First-principles data

Formula, Symmetry, Theory, Remark, FeSi2–FeSn2 mixing energy (P4/mmm endmembers as reference) [meV per atom]
FeSnSi, I4/mmm, AM05, doubtful: it includes the strain energy of another functional's geometry, 53.84
Fe2Sn3Si, I4mm, LAK, doubtful: it includes the strain energy of another functional's geometry, 110.9